compound, space group, case, theory, remark, result
Ga4P2NSb, Cm, -, DFT (PBEsol), -, volume per atom 20 Å³ per atom
lithium barium aluminum sulfide LiBa2AlS4, P2_1/m, "Cl incorporated on the S sublattice (Cl_S) (site 1 of 3), 1 in 16", r2SCAN meta-GGA, -, length of lattice vector a 7.275 Å; b lattice parameter 6.982 Å; unit cell dimension c 8.223 Å; average distance from the dopant site to its 2 nearest neighbors 2.602 Å; ΔV/V (per-atom volumes) 0.201 %
scandium nickel silicide ScNi6Si6, P-31m, "Cu incorporated on the Ni sublattice (Cu_Ni), 1 in 18", SG4, -, electronic DOS in a window of about ±0.4 eV centered on the Fermi energy 0.493 states/eV per atom
Ba2Ca2PBiO, I4mm, "neutral P vacancy, 35-atom cell", vdW-DF2, doubtful, total magnetization of the cell 0.497 Bohr magnetons; max. atomic spin moment ms 0.010 Bohr magnetons
SrAg2SbAs, P4/nmm, -, DFT (PBEsol), -, enthalpy of formation -0.5 eV atom⁻¹
Ta2Ru3In intermetallic, P4/mmm, "neutral In on the Ru site (In_Ru) (next to 6 Ru and 8 Ta), 24-atom cell", r2SCAN meta-GGA, -, electronic DOS in a window of about ±0.4 eV centered on the Fermi energy 0.751 states/eV per atom
MgFeRh4Al2 intermetallic, P4/mmm, -, optB88-vdW, -, electronic DOS in a window of about ±0.4 eV centered on the Fermi energy 0.364 states/eV per atom; spin polarization around the Fermi energy -15.63 %; max. atomic spin moment ms 3.089 Bohr magnetons
W7Ag intermetallic, Cmmm, "(010) slab, 4.4 Å film", r2SCAN+rVV10+SOC, -, electronic DOS in a window of about ±0.2 eV centered on the Fermi energy 0.767 states/eV per atom